Substitutional N on the O site in powellite (calcium molybdate) (doped with 12.5% nitrogen) was studied in mBJ, where its calculated highest occupied to lowest unoccupied eigenvalue gap equals 2.313 eV. Within HSE12s, the La3Pt2Ge4(0 1 0) surface [C2/m] (d_slab = 8.7 Å) is found to have a work function of 3.72 eV. the NbRu4CuAl4(0 1 0) surface [Amm2] (d_slab = 6.3 Å) was studied in BEEF-vdW (remark: doubtful: it includes the strain energy of another functional's geometry), where its surface formation energy equals 2.14 J m-2. Within r2SCAN, Sc substituting for Ca (site 1 of 3) in breyite (CaSiO3) [P-1] (1 in 6) is found to have an a-axis lattice constant of 6.586 angstrom, a lattice parameter b of 6.660 angstrom, a c-axis lattice parameter of 9.154 angstrom, an average nearest-neighbor distance at the 6-coordinate dopant site of 2.276 angstrom and a relative change in volume per atom of -1.917 %. Within LAK, SrAg5 [F-43m] is found to have a density of electronic states g(E) within roughly 0.4 eV on either side of the Fermi level of 0.422 states/eV per atom. HfCoSi2 [Cmcm] was studied in GAM, where its calculated bandgap energy equals 0.00 eV. Within HSE06+D3(BJ), a sheet of BSe [R-3m] (2 layers) is found to have an absorbed-to-incident intensity ratio I_abs/I0 at 589 nm (free-standing film) of 0.000 % and an absorbed-to-incident intensity ratio I_abs/I0 at 193 nm (free-standing film) of 42.32 %. Within HSE06, ordered Mg0.25Zn0.75HfN2 [C2] is found to have a ΔEf of -1.13 eV/atom. Within r2SCAN, a neutral Sb vacancy (site 1 of 3) in Ga2Al6As5Sb3 [Cm] (48-atom cell) is found to have a maximum atom-resolved spin moment of 0.055 μB. Within TM, a neutral vacant Mg site (7-fold site) in Mg8Pd2Sn3 [Cmmm] (26 atoms per supercell) is found to have a density of electronic states g(E) within roughly 0.4 eV on either side of the Fermi level of 0.352 states/eV per atom. A neutral vacant Ge site (next to 4 Sn) in ordered Sn0.5Ge0.5 [P-4m2] (32-atom simulation cell, Ge-rich chemical potentials) was studied in HSE06 (remark: doubtful: it includes the strain energy of another functional's geometry), where its energy of formation equals 1.66 eV. Within SOGGA11, substitutional Sb on the Ti site (site 3 of 3) in PbTi3O7 [P21/m] (substituted fraction x = 1/12) is found to have a cell spin magnetic moment of 0.998 μB and a maximum atom-resolved spin moment of 0.147 μB.